{"compound": "amorphous In-Ga oxide (In:Ga = 3:1)", "system": "O atom (of those within 4 Å) whose 1s level changes most at interstitial H (charge -1)", "method": "r2SCAN ΔSCF", "remark": "not checked against measurements; a learned potential made the glass; some sites may ionize in a larger cell; some sites aren't minima in HSE06; some sites include a lasting rearrangement of the glass; most sites probably have a lower form", "scatter (1σ) of the core-level O 1s binding-energy shift (over 34 sites) [eV]": 0.39}
{"compound": "transition state in the aqueous cleavage of the Zr-O bond of ZrF3-OSi(OH)3 (a cluster model of a silicate of Zr) by water", "system": "3 further explicit waters, in pure water, hydrolysis; at this point: Zr-O breaks", "method": "B3LYP-D4/C-PCM", "Zr-O distance (bond to the leaving group) [Å]": 2.827, "magnitude of the imaginary frequency [cm-1]": 84}
{"compound": "rutile GeO2", "space_group": "P42/mnm", "system": "W migration by the interstitial mechanism, path: the lowest for long-range travel along one line, charge +3", "method": "r²SCAN", "remark": "a rival form or path lies close; the supercell may bias an open shell's anisotropy; not checked against measurements", "migration barrier at a hydrostatic volume change of -1.5% [eV]": 2.390, "migration barrier at a hydrostatic volume change of +1.5% [eV]": 2.500, "migration barrier at -2% biaxial strain in the (001) plane [eV]": 2.651, "migration barrier at +2% biaxial strain in the (001) plane [eV]": 2.127, "migration barrier at -1% strain under uniaxial stress along [100] in the most favourable orientation [eV]": 2.475, "migration barrier at +1% strain under uniaxial stress along [100] in the most favourable orientation [eV]": 2.411}
{"compound": "amorphous Ga-Zn oxide (Ga:Zn = 5:1)", "system": "O atom (bonded to 2 Ga and 1 Zn; 3.01 Å from the defect) at an O vacancy with one H 2.2 Å away (charge -1; as H on metal; the missing O was bonded to 2 Ga and 1 Zn; the metals nearest to the vacant site are Ga at 1.6 Å, Ga at 1.7 Å, Zn at 2.4 Å, Ga at 3.0 Å and Ga at 3.1 Å)", "method": "HSE06 on r2SCAN geometries", "remark": "such values missed their lab check; a learned potential made the glass; metals trap two of the electrons", "quadrupole coupling C_Q of ¹⁷O [MHz]": 5.34}
{"compound": "α-quartz SiO₂(0001) carrying 9.7 F/nm², where 1.4 O/nm² were each replaced by 2 F", "system": "1.44 nm² cell", "method": "r2SCAN+rVV10", "number of broken back bonds in the cell": 0}
{"compound": "the reaction Al(CH3)I* → Al(CH3)* + I* on Al/Cu-terminated θ-CuAl2(101)", "method": "optB88-vdW//rev-vdW-DF2", "remark": "this method puts whole depositions too far uphill", "reaction energy (each species adsorbed separately) [eV]": -0.04}
{"compound": "interstitial H in amorphous In-Ga-Sn oxide (In:Ga:Sn = 1:1:1)", "method": "r²SCAN", "remark": "a learned potential made the glass; not checked against measurements; in r2SCAN it would probably ionise first at some sites", "standard deviation over sites of the lowest single-hop barrier (charge -1, H moves among the metals) [eV]": 0.25}
{"compound": "gaseous Hf(tBu)(OMe)3", "system": "name: (tert-butyl)trimethoxohafnium", "method": "binary-encounter-Bethe (BEB) theory on G0W0 levels//ωB97X-D3(BJ)", "remark": "not checked against measurements", "total electron-impact ionization cross section at 50 eV [Å²]": 30.1, "total electron-impact ionization cross section at 70 eV [Å²]": 32.0, "total electron-impact ionization cross section at 100 eV [Å²]": 31.3, "total electron-impact ionization cross section at 200 eV [Å²]": 25.1, "total electron-impact ionization cross section at 500 eV [Å²]": 14.8, "total electron-impact ionization cross section at 1000 eV [Å²]": 9.02}